{"compound": "VPtGa", "space_group": "I4mm, #107", "method": "LDA", "density of states N(E) averaged over approximately EF ± 0.2 eV [states/eV per atom]": 0.844, "average vF [10⁵ m/s]": 2.316}
{"compound": "FePt4Zn", "space_group": "P4/mmm", "system": "(110) surface, 3.9 Å film", "method": "HSE06", "density of states N(E) averaged over approximately EF ± 0.2 eV [states/eV per atom]": 0.387, "spin polarization near EF [%]": -5.62, "maximum site-projected spin moment [Bohr magnetons]": 3.573}
{"compound": "NbWS₄", "space_group": "Cm, #8", "system": "nanosheet, N = 2 layers", "method": "r2SCAN+rVV10", "density of states N(E) averaged over approximately EF ± 0.2 eV [states/eV per atom]": 0.409}
{"compound": "Ti₂FeIr", "space_group": "Fm-3m, #225", "method": "rMS-RPBEl", "density of states N(E) averaged over approximately EF ± 0.2 eV [states/eV per atom]": 0.544, "average vF [10⁵ m/s]": 3.883, "spin polarization near EF [%]": 50.10, "maximum site-projected spin moment [Bohr magnetons]": 1.490}